Simulation summary

Sr₂LuNbO₆ double perovskite; r²SCAN; me*: 1.10 m0
Tl₂HgSiS₄ [No. 121]; r²SCAN+rVV10; me*: 0.47 m0